Compound; Space group; Case; Theory; Result; experiment
Al2NP; P3m1; +0.8% biaxial strain in the (11-20) plane; GAM; lowest optical phonon at the zone centre (negative if imaginary) 162.7 cm⁻¹; -
Ti2IrAl3; R-3m; -; r²SCAN; density of states within about 0.2 eV of the Fermi level 0.653 states/eV per atom; -
Ga2TaAsO8; Cmmm; -2.4% biaxial strain in the (010) plane; LDA; "energy relative to the unstrained cell 25.17 meV/atom; mean in-plane stress, positive in tension -16.96 GPa"; -
Pd7Ga; Fm-3m; -; r²SCAN; volume 15 Å³ per atom; -
HfTiSi; Ima2; -; LDA; density of states within about 0.2 eV of the Fermi level 0.501 states/eV per atom; -
ordered IrGa0.5Al0.5; P4/mmm; -; r2SCAN+rVV10; "density of states within about 0.2 eV of the Fermi level 0.354 states/eV per atom; mean Fermi velocity 3.389 10⁵ m/s"; -
Ta2WVC4; Cmmm; -; MACE-MPA-0 (machine-learned potential); energy of formation -0.4 eV per atom; -
ordered Al1.5Ga0.5S3; P1; -; r²SCAN; "mean electronic relative permittivity 4.727; long-wavelength refractive index (mean over directions) 2.174"; -
Ti4TaV3C4; R3m; -; GGA-PBEsol; energy of formation -0.6 eV per atom; -
half-Heusler TiIrAs; -; -; HSE06; "computed smallest direct gap 1.708 eV; hole mass (harmonic mean over directions) 0.422 m_e"; -
NiAs-type MgSe; P63/mmc; +1.5% biaxial strain in the (0001) plane; MS0; computed smallest direct gap 3.147 eV; unstrained MgSe (zinc blende, F-43m): band gap = 4.05 eV (300 K)
MoRuIrO6; P3m1; +1% biaxial strain in the (0001) plane, other dimensions held; revTPSS; net moment 0.2 μB per atom; -
RbHgGaF6; P312; -; GGA-PBEsol; volume 18 Å³ per atom; -
NaCoF6; R-3; -; CHGNet 0.3.0 (machine-learned potential); "elastic constant C11 5.83 GPa; elastic constant C12 -4.32 GPa; elastic constant C13 -3.89 GPa; elastic constant C33 9.15 GPa; elastic constant C44 -0.85 GPa"; -
NaAlTe2; P-3m1; -; GGA-PBEsol; "hole mass (harmonic mean over directions) 0.362 m_e; shear modulus (Hill average) 21.23 GPa; Young's modulus (Hill average) 53.61 GPa; elastic constant C11 79.90 GPa; elastic constant C12 29.01 GPa"; -
BaGeAs2O8; C2/m; -0.5% biaxial strain in the (001) plane; HSE06+BSE; "binding energy of the lowest direct exciton 0.726 eV; energy of the lowest bright exciton 4.529 eV; refractive index at 589 nm with excitons 1.845"; -
ZrMoSe4; P-6m2; -; BEEF-vdW; bulk modulus 25 GPa; -
Cs2Ca2SbBi; P4mm; -; HSE06; mean electron mass 0.19 electron masses; -
ordered In0.4Al0.6As; I-4m2; at 1 GPa; CAM-B3LYP; computed band gap 4.2 eV; -
TiNiAl2; Cmcm; -; HSE06; computed band gap 0.0 eV; -
TaNbMn; Imma; -; r²SCAN; "density 11.24 g/cm³; mean distance to the nearest neighbour 2.706 Å; lattice constant a 5.177 Å; lattice constant b 5.215 Å; lattice constant c 7.196 Å; mean distance from the Nb site to its 6 nearest neighbours 2.583 Å"; -
Mg2LaAs2; P-3m1; -; PET-OMat-S (machine-learned potential); "elastic constant C44 43.11 GPa; Poisson's ratio (Hill average) 0.261; longitudinal speed of sound in a polycrystal 4.902 km/s; transverse speed of sound in a polycrystal 2.788 km/s; elastic Debye temperature 318.2 K"; -
BaRh3Ga2; P6/mmm; -; r2SCAN+SOC; volume 18 Å³ per atom; -
LiCrBr4; I-4; -; PET-OMat-S (machine-learned potential); volume 35 Å³ per atom; -